{"formula": "ScPb2TaO6", "sg": "Pmm2", "xc": "LAK", "conduction-band effective mass [m_0]": 0.34}
{"formula": "Li4MnFe3O8", "sg": "P-1", "xc": "PBE+U", "V/N [Å³/atom]": 9.4}
{"formula": "MgZn2O3", "sg": "P3m1", "case": "lattice fixed to that of CdZn2O3", "xc": "PBEsol", "mean nearest-neighbour (NN) spacing [angstrom]": 2.033, "average Mg-site bond length (4 nearest neighbors) [angstrom]": 2.039}
{"formula": "In2GeSiO7", "sg": "Cm", "case": "biaxially strained by -0.75% in the (100) plane", "xc": "r2SCAN", "strain energy per atom [meV/atom]": 0.944, "mean in-plane stress (negative in compression) [GPa]": -1.628}
{"formula": "Be2AsI", "sg": "P3m1", "xc": "PET-OMat-S+D3(BJ) (machine-learned potential)", "c44 [GPa]": 8.43, "Poisson's ratio (Hill)": 0.280}
{"formula": "HfWO5", "sg": "Pmc21", "xc": "PBEsol", "calculated min. direct gap [eV]": 2.528}
{"formula": "Ba2ZrTiO6", "sg": "Pmm2", "case": "biaxially strained by +1% in the (010) plane", "xc": "RPBE", "calculated min. direct gap [eV]": 2.825}
{"formula": "WMoS6", "sg": "P4mm", "xc": "vdW-DF-cx", "remark": "doubtful: it relaxed to a cell whose proportions differ from the given one's by over 8%", "N(E) within ~0.2 eV of E_F [states/eV per atom]": 0.279}
{"formula": "Cu2ScAlO4", "sg": "P-6m2", "case": "+1.5% biaxial strain in the (11-20) plane", "xc": "rigid-ion Morse (force field)", "V/N [Å³/atom]": 11.5}
{"formula": "Hf3NbS8", "sg": "P-4m2", "xc": "PBE", "calculated electronic band gap [eV]": 0.00}
{"formula": "LaTaO4 (lanthanum orthotantalate)", "sg": "Cmmm", "xc": "PBE", "ΔE_f [eV per atom]": -3.03}
{"formula": "Sc5Al3N8", "sg": "R-3m", "case": "uniaxial [1-100] strain of -3%", "xc": "PBEsol", "strain energy per atom [meV/atom]": 12.19, "uniaxial stress σ (positive in tension) [GPa]": -12.92}